First-principles data

formula, symmetry, case, theory, remark, result
4H-SiC, P63mc, "Cl on C's site, 4H polytype, hexagonal (h) C site, charge -1, no free-carrier scattering, 1e20 defects/cm³", r2SCAN + T-matrix and Boltzmann transport, this method missed its lab check on dopants that give free carriers, average inverse relaxation time for phonon-defect scattering at 2 THz (mass term only) 0.052 ns⁻¹; average inverse relaxation time for phonon-defect scattering at 3 THz (mass term only) 0.28 ns⁻¹; average inverse relaxation time for phonon-defect scattering at 4 THz (mass term only) 1.0 ns⁻¹; average inverse relaxation time for phonon-defect scattering at 6 THz (mass term only) 7.9 ns⁻¹; average inverse relaxation time for phonon-defect scattering at 8 THz (mass term only) 47 ns⁻¹; average inverse relaxation time for phonon-defect scattering at 12 THz (mass term only) 23 ns⁻¹
ZnInGaO4, R3m, "F on O's site, ordered model, (1 Ga + 3 Zn)-coordinated O site, charge +1, no free-carrier scattering, 1e20 defects/cm³", HSE06 (partly with r2SCAN force constants) + T-matrix and Boltzmann transport, "the same calculation in r2SCAN missed its lab check on dopants that give free carriers; the real, disordered material conducts heat much less well", average inverse relaxation time for phonon-defect scattering at 1.5 THz (mass term only) 0.00086 ns⁻¹
zinc-blende GeSi, F-43m, "Co on Ge's site, ordered model, neutral, 1 unpaired electron, 1e20 defects/cm³", HSE06 (partly with r2SCAN force constants) + T-matrix and Boltzmann transport, "the same calculation in r2SCAN missed its lab check; leaves out scattering by the defect's spin or reorientation; rough, as its electronic state depends on the k-points; the real, disordered material conducts heat much less well", average inverse relaxation time for phonon-defect scattering at 0.5 THz (mass term only) 0.00033 ns⁻¹; average inverse relaxation time for phonon-defect scattering at 1 THz (mass term only) 0.0057 ns⁻¹; average inverse relaxation time for phonon-defect scattering at 1.5 THz (mass term only) 0.032 ns⁻¹; average inverse relaxation time for phonon-defect scattering at 2 THz (mass term only) 0.13 ns⁻¹; average inverse relaxation time for phonon-defect scattering at 3 THz (mass term only) 1.8 ns⁻¹; average inverse relaxation time for phonon-defect scattering at 4 THz (mass term only) 4.3 ns⁻¹
m-hafnium oxide, -, "Ni dopant on a Hf site (Ni_Hf), defect charge -2, spin moment 2 μ_B, concentration 1·10²⁰ cm⁻³, neglecting scattering by free electrons and holes", PBEsol (partly with r2SCAN force constants) + T-matrix and Boltzmann transport, the same calculation in r2SCAN missed its lab check on dopants that give free carriers; leaves out scattering by the defect's spin or reorientation; the host's anharmonic force constants fit less well than usual, average inverse relaxation time for phonon-defect scattering at 1.5 THz (mass term only) 0.51 ns⁻¹; average inverse relaxation time for phonon-defect scattering at 2 THz (mass term only) 1.6 ns⁻¹; average inverse relaxation time for phonon-defect scattering at 3 THz (mass term only) 9.5 ns⁻¹; average inverse relaxation time for phonon-defect scattering at 4 THz (mass term only) 34 ns⁻¹; average inverse relaxation time for phonon-defect scattering at 6 THz (mass term only) 48 ns⁻¹; average inverse relaxation time for phonon-defect scattering at 8 THz (mass term only) 38 ns⁻¹